Q: What does SG4 give for V(Hf)^{0} (next to 5 Ge, 5 Hf and 5 Ti) in ordered Hf2.5Ti2.5Ge3 (No. 38) (supercell size: 32 atoms, reference: pure elements) (remark: doubtful: it includes the strain energy of another functional's geometry)?
A: The E_f is 3.59 eV.

Q: What does EAM (force field) give for CoPdNi5 (11-20) (No. 160) (6.3 Å thick)?
A: The surface energy is 1.91 J m-2.

Q: What does r2SCAN meta-GGA give for V(In)^{0} (site 2 of 2) in MnIn2HfO6 (No. 146) (40 atoms/cell)?
A: The net spin magnetic moment per cell is 17 μ_B and the maximum spin magnetic moment on a single atom is 4.528 μ_B.

Task: estimate the PET-OMat-S (machine-learned potential) result for IrNi5PtAg (No. 24).
Answer: polycrystalline shear wave velocity 2.378 km/s and θ_D from elastic constants 339.4 K

Q: What does r2SCAN+SOC give for the (110) surface of La3Ga2Ge4 (C2/m) (12.0 Å film)?
A: The work function is 3.52 eV.

Task: estimate the r2SCAN+SOC result for Bi(Sb) in Sc4CSb2 (No. 139) (sublattice concentration 1/10).
Answer: mean density of states in a window of roughly ±0.4 eV centred on E_F 0.736 states/eV per atom

Q: What does GGA-PBEsol give for Au(Pt) in VRuFePt (No. 47) (sublattice concentration 1/8) (remark: doubtful)?
A: The substitutional energy is 1.11 eV.

Q: What does OFR2 give for Fe substituting for Ni in CoPt4Ni4 (I4/mmm) (1 in 12)?
A: The mean density of states in a window of roughly ±0.4 eV centred on E_F is 1.186 states/eV per atom, the spin polarization ratio near the Fermi energy is -48.35 %, the net spin magnetic moment per cell is 21.37 μ_B and the maximum spin magnetic moment on a single atom is 3.106 μ_B.

Task: estimate the PET-OMat-S (machine-learned potential) result for BaAs (P-62m).
Answer: B_0 31 GPa

Task: estimate the OFR2 result for Zn3NiO4 (No. 65) (remark: not the ground state).
Answer: magnetic moment 0.25 Bohr magnetons per atom

Q: What does GGA-PBEsol give for SrRuPF (100) (No. 129) (4.0 Å thick)?
A: The surface energy is 1.28 J m-2.

Task: estimate the HSE06 hybrid DFT result for a neutral Se vacancy (next to 4 Pb and 2 Sn) in Pb2SnS2Se (Pm) (24-atom cell).
Answer: calculated highest occupied to lowest unoccupied eigenvalue gap 0.000 eV